Computed values

Ca2MgPd4Sb3 (P-4m2) / r²SCAN / width of hyperbolic range 0.00 eV / mean interband ε2 from 800 to 2500 nm 28
Sc3ZrO (P4/mmm) / r²SCAN / width of hyperbolic range 0.00 eV / mean interband ε2 from 800 to 2500 nm 28
Fe3Co4Pt (P4/mmm) / r²SCAN / width of hyperbolic range 0.00 eV / mean interband ε2 from 800 to 2500 nm 34
ThHg3 (P6_3/mmc) / r²SCAN / width of hyperbolic range 0.00 eV / mean interband ε2 from 800 to 2500 nm 53
Nb2Cu3Zn (P6_3/mmc) / r²SCAN / width of hyperbolic range 0.00 eV / mean interband ε2 from 800 to 2500 nm 46
ScAu2Zn4 (P42/mnm) / r²SCAN / width of hyperbolic range 0.00 eV / mean interband ε2 from 800 to 2500 nm 45
PdAuGa4 (I4_1/amd) / r²SCAN / width of hyperbolic range 0.00 eV / mean interband ε2 from 800 to 2500 nm 26
La2Pd4InSi3 (P-4m2) / r²SCAN / width of hyperbolic range 0.00 eV / mean interband ε2 from 800 to 2500 nm 30
Sc4Ni5Zn (P4/mmm) / r²SCAN / width of hyperbolic range 0.00 eV / mean interband ε2 from 800 to 2500 nm 25
Ca2Pt5Si2 (P4/mmm) / r²SCAN / width of hyperbolic range 0.00 eV / mean interband ε2 from 800 to 2500 nm 40
Fe3Co (P2/m) / r²SCAN / width of hyperbolic range 0.00 eV / mean interband ε2 from 800 to 2500 nm 29
Y4Ni2Ag5 (P2/m) / r²SCAN / width of hyperbolic range 0.00 eV / mean interband ε2 from 800 to 2500 nm 35
LaMg2AuSn (I4mm) / r²SCAN / width of hyperbolic range 0.00 eV / mean interband ε2 from 800 to 2500 nm 29
Ni3Zn5 (I4/mmm) / r²SCAN / width of hyperbolic range 0.00 eV / mean interband ε2 from 800 to 2500 nm 51
ScMgNiRh (P4mm) / r²SCAN / width of hyperbolic range 0.00 eV / mean interband ε2 from 800 to 2500 nm 59
SrAg2Zn2 (P4/nmm) / r²SCAN / width of hyperbolic range 0.00 eV / mean interband ε2 from 800 to 2500 nm 36